First-principles data

SrLa (space group P-3m1) was studied in PBEsol, where its elastic stiffness c33 equals 41.95 GPa, its elastic stiffness c44 equals 7.00 GPa, its intraband plasma frequency ωp (isotropic average) equals 2.376 eV, its ab-plane unscreened plasma frequency equals 2.353 eV, its unscreened plasma frequency along c equals 2.419 eV and its directionally averaged resistivity–mean free path product equals 27.28 10⁻¹⁶ Ω m². Within PBEsol, Pt₃Pd₂Cu (space group No. 164) is found to have an elastic stiffness c33 of 352.9 GPa, an elastic stiffness c44 of 48.37 GPa, an intraband plasma frequency ωp (isotropic average) of 6.601 eV, an ab-plane unscreened plasma frequency of 7.229 eV, an unscreened plasma frequency along c of 5.119 eV and a directionally averaged resistivity–mean free path product of 5.300 10⁻¹⁶ Ω m². CaSnWO₆ (space group No. 149) was studied in PBEsol, where its elastic stiffness c33 equals 100.3 GPa, its elastic stiffness c44 equals 39.69 GPa, its ν_VRH equals 0.301, its aggregate compressional wave velocity VP equals 5.169 km/s, its aggregate shear-wave velocity VS equals 2.757 km/s and its elastic-constant Debye temperature TD equals 387.0 K. RhPt₃ (space group No. 123) was studied in PBEsol, where its elastic stiffness c33 equals 381.6 GPa, its elastic stiffness c44 equals 105.6 GPa, its ν_VRH equals 0.359, its aggregate compressional wave velocity VP equals 4.597 km/s, its aggregate shear-wave velocity VS equals 2.156 km/s and its elastic-constant Debye temperature TD equals 295.3 K. Cu2ZnBr4 (space group P-42m) was studied in GFN1-xTB (tight binding), where its elastic stiffness c33 equals 34.00 GPa, its elastic stiffness c44 equals 13.05 GPa, its ν_VRH equals 0.328, its aggregate compressional wave velocity VP equals 2.799 km/s, its aggregate shear-wave velocity VS equals 1.416 km/s and its elastic-constant Debye temperature TD equals 157.5 K. Li₂PbGeSe₄ (space group No. 121) was studied in PBEsol, where its elastic stiffness c33 equals 46.76 GPa, its elastic stiffness c44 equals 18.35 GPa, its ν_VRH equals 0.308, its aggregate compressional wave velocity VP equals 3.398 km/s, its aggregate shear-wave velocity VS equals 1.789 km/s and its elastic-constant Debye temperature TD equals 209.0 K. SrCa2TeO6 (space group R-3) was studied in optPBE-vdW, where its elastic stiffness c33 equals 160.1 GPa, its elastic stiffness c44 equals 49.76 GPa, its ν_VRH equals 0.275, its aggregate compressional wave velocity VP equals 6.191 km/s, its aggregate shear-wave velocity VS equals 3.452 km/s and its elastic-constant Debye temperature TD equals 466.3 K. Zn6S3SeTe2 (space group P3m1) was studied in PBEsol, where its elastic stiffness c33 equals 121.7 GPa, its elastic stiffness c44 equals 23.81 GPa, its ν_VRH equals 0.304, its aggregate compressional wave velocity VP equals 4.480 km/s, its aggregate shear-wave velocity VS equals 2.379 km/s and its elastic-constant Debye temperature TD equals 280.3 K.